Computed values

scalar-relativistic MP2 run on an isolated pair of neutral Cu and Br atoms, lowest electronic state found, head-on collision, by centre-of-mass energy (remark: not checked against measurements) finished: minimum internuclear distance at a collision energy of 1 eV = 1.624 Å, minimum internuclear distance at a collision energy of 3 eV = 1.560 Å, minimum internuclear distance at a collision energy of 10 eV = 1.425 Å, minimum internuclear distance at a collision energy of 30 eV = 1.237 Å, minimum internuclear distance at a collision energy of 100 eV = 0.999 Å
scalar-relativistic MP2 run on free pair of neutral technetium and hafnium atoms, lowest electronic state found, head-on collision, by centre-of-mass energy (remark: not checked against measurements; lacks spin-orbit coupling, which matters here) finished: minimum internuclear distance at a collision energy of 100 eV = 1.131 Å
scalar-relativistic MP2 run on free pair of neutral chlorine and argon atoms, lowest electronic state found, head-on collision, by centre-of-mass energy (remark: not checked against measurements) finished: minimum internuclear distance at a collision energy of 1000 eV = 0.4473 Å
scalar-relativistic MP2 run on an isolated pair of neutral Be and Ti atoms, lowest electronic state found, head-on collision, by centre-of-mass energy (remark: not checked against measurements) finished: minimum internuclear distance at a collision energy of 1000 eV = 0.2834 Å, minimum internuclear distance at a collision energy of 3000 eV = 0.1628 Å
scalar-relativistic LDA run on free pair of neutral nickel and zirconium atoms, lowest electronic state found, head-on collision, by centre-of-mass energy (remark: not checked against measurements) finished: minimum internuclear distance at a collision energy of 1 eV = 1.543 Å, minimum internuclear distance at a collision energy of 3 eV = 1.494 Å, minimum internuclear distance at a collision energy of 10 eV = 1.381 Å, minimum internuclear distance at a collision energy of 30 eV = 1.219 Å, minimum internuclear distance at a collision energy of 100 eV = 1.000 Å, minimum internuclear distance at a collision energy of 300 eV = 0.797 Å
scalar-relativistic CCSD(T) run on free pair of neutral manganese and indium atoms, lowest electronic state found, head-on collision, by centre-of-mass energy (remark: not checked against measurements; less sure, as one determinant describes the pair poorly) finished: minimum internuclear distance at a collision energy of 30 eV = 1.409 Å
scalar-relativistic Hartree-Fock run on free pair of neutral argon and iron atoms, lowest electronic state found, head-on collision, by centre-of-mass energy (remark: not checked against measurements) finished: minimum internuclear distance at a collision energy of 1000 eV = 0.4844 Å, minimum internuclear distance at a collision energy of 3000 eV = 0.3245 Å
scalar-relativistic CCSD(T) run on free pair of neutral calcium and ruthenium atoms, lowest electronic state found, head-on collision, by centre-of-mass energy (remark: not checked against measurements) finished: minimum internuclear distance at a collision energy of 1 eV = 1.794 Å, minimum internuclear distance at a collision energy of 3 eV = 1.649 Å, minimum internuclear distance at a collision energy of 10 eV = 1.464 Å, minimum internuclear distance at a collision energy of 30 eV = 1.265 Å, minimum internuclear distance at a collision energy of 100 eV = 1.018 Å, minimum internuclear distance at a collision energy of 300 eV = 0.803 Å
scalar-relativistic MP2 run on free pair of neutral gallium and palladium atoms, lowest electronic state found, head-on collision, by centre-of-mass energy (remark: not checked against measurements) finished: minimum internuclear distance at a collision energy of 1 eV = 1.737 Å, minimum internuclear distance at a collision energy of 3 eV = 1.668 Å, minimum internuclear distance at a collision energy of 10 eV = 1.524 Å, minimum internuclear distance at a collision energy of 30 eV = 1.334 Å, minimum internuclear distance at a collision energy of 100 eV = 1.094 Å, minimum internuclear distance at a collision energy of 300 eV = 0.856 Å
scalar-relativistic ωB97M-V run on free pair of neutral phosphorus and tungsten atoms, lowest electronic state found, head-on collision, by centre-of-mass energy (remark: not checked against measurements) finished: minimum internuclear distance at a collision energy of 1000 eV = 0.571 Å, minimum internuclear distance at a collision energy of 3000 eV = 0.4023 Å
scalar-relativistic Hartree-Fock run on free pair of neutral beryllium and tantalum atoms, lowest electronic state found, head-on collision, by centre-of-mass energy (remark: not checked against measurements; lacks spin-orbit coupling, which matters here) finished: minimum internuclear distance at a collision energy of 1 eV = 1.893 Å, minimum internuclear distance at a collision energy of 3 eV = 1.695 Å, minimum internuclear distance at a collision energy of 10 eV = 1.363 Å, minimum internuclear distance at a collision energy of 30 eV = 1.060 Å, minimum internuclear distance at a collision energy of 100 eV = 0.798 Å
scalar-relativistic ωB97M-V run on free pair of neutral arsenic and tellurium atoms, lowest electronic state found, head-on collision, by centre-of-mass energy (remark: not checked against measurements) finished: minimum internuclear distance at a collision energy of 1 eV = 1.889 Å, minimum internuclear distance at a collision energy of 3 eV = 1.817 Å, minimum internuclear distance at a collision energy of 10 eV = 1.658 Å, minimum internuclear distance at a collision energy of 30 eV = 1.441 Å, minimum internuclear distance at a collision energy of 100 eV = 1.156 Å, minimum internuclear distance at a collision energy of 300 eV = 0.909 Å